Computed values

Compound; Symmetry; System; Method; Remark; Result
bare Mo(110); -; "surface Mo atom (bonded to 10 Mo, and to Si of the adsorbate; level with the adsorbate-free surface's top heavy atom; one of 2 alike) beside reacted SiCl4 (split into ClSi (on Mo) and 3 × Cl (on Mo)), coverage 0.89 per nm²"; r2SCAN+rVV10; other products may be lower; "shortest bond length Mo-Mo 2.63 Å; longest bond length Mo-Mo 3.22 Å; bond length Mo-Si (to the adsorbate) 2.45 Å"
sublimation In2(mmp)2(Me)4(s) → In2(mmp)2(Me)4(g); -; 2 formula units per primitive cell of the P21/c molecular crystal; rev-vdW-DF2; "this method missed its lab check on differences between like compounds; this functional's sublimation energies depend on the pseudopotentials"; "static sublimation energy (no vibrations) 120.5 kJ/mol; sublimation enthalpy at 298 K (estimated as the static energy minus 2RT) 115.6 kJ/mol; energy to separate the crystal into unrelaxed molecules 124.2 kJ/mol; energy change of a free molecule on relaxing from its shape in the crystal -3.7 kJ/mol"
the aqueous oxidation of the Si-Si bond of SiH2(SiH3)-SiH3 (a cluster model of silicon) by H2O2; -; 3 further explicit waters, etchant at 1 mol/L, multistep oxidation; ωB97M-V/C-PCM//B3LYP-D4; this method missed its lab check; "Gibbs energy barrier at 25 °C (largest rise from the reactants or any minimum reached first) 144.3 kJ/mol; log10 of the Eyring rate per bond in s⁻¹ (25 °C, 1 mol/L of etchant) -12.5"
Sc₃Ni₄Si₄; Immm, orthorhombic; lattice parameters a < b < c; DFT-r2SCAN; -; "lattice constant a 3.832 Å; lattice constant b 6.434 Å; lattice constant c 12.577 Å"